Simulation summary

L12 trinickel aluminide, (100) surface plane | DFT-PBE | surface formation energy 2.2 J/m^2
ordered Ba0.5Sr0.5Pd (Fm-3m, cubic), (211) surface plane | DFT-r2SCAN | surface formation energy 0.6 J/m^2
BiLa2O2 (I4/mmm, tetragonal), (102) surface plane | r²SCAN+rVV10 | surface formation energy 0.9 J/m^2
TaRhO4 (Cmmm, orthorhombic), (010) surface plane | DFT-r2SCAN | surface formation energy 0.9 J/m^2
Be12Hf5Ca2 (R-3m, rhombohedral), (0001) surface plane | DFT-r2SCAN | surface formation energy 0.5 J/m^2
Rh2AcB2 (Fddd, orthorhombic), (111) surface plane | DFT-r2SCAN | surface formation energy 1.2 J/m^2
Rh2Pt7Te8 (R-3m, rhombohedral), (01-12) surface plane | r²SCAN+rVV10 | surface formation energy 0.8 J/m^2
CeSi (Cmcm), (010) surface | DFT-PBE | surface formation energy 0.8 J/m^2
La5NaH5S4 (R3m, rhombohedral), (01-18) surface plane | DFT-r2SCAN | surface formation energy 0.6 J/m^2
phoenicochroite (basic lead chromate), (11-1) surface plane, no spin | r²SCAN+rVV10 | surface formation energy 0.5 J/m^2
AlTl2Se2Br (Cccm, orthorhombic), (310) surface plane | r²SCAN+rVV10 | surface formation energy 0.3 J/m^2
BiAuY (F-43m, cubic), (110) surface plane | r²SCAN+rVV10 | surface formation energy 0.7 J/m^2
Hg3Zn (P63/m), (10-10) surface | DFT-r2SCAN (remark: perhaps lowered by a distortion) | surface formation energy 0.3 J/m^2
InNi3N (Pm-3m, cubic), (111) surface plane, no spin | r²SCAN+rVV10 | surface formation energy 1.8 J/m^2
Mo3Nb2Si2N8 (P-6m2, hexagonal), (0001) surface plane | DFT-r2SCAN | surface formation energy 0.0 J/m^2
CrB-type IrTh, (111) surface plane | DFT-PBE | surface formation energy 1.1 J/m^2